Pd$_{3}$S$_{2}$ [R32], spin-orbit: if heavy; isotropic Eliashberg theory in r2SCAN; isotropic Migdal–Eliashberg critical temperature 0.0 K
Ca$_{9}$Sn$_{3}$Si$_{4}$O$_{16}$I$_{8}$ [P1]; DFT-HSE06; calculated E$_{g}$ 4.4 eV
LaRu$_{2}$Si$_{2}$ [I4/mmm]; DFT-r2SCAN; calculated E$_{g}$ 0.0 eV [expt.: band gap 0 eV (ThCr2Si2 type, a metal, no gap)]
Ti3GeO8 [P2]; DFT-HSE06; ε(0) 46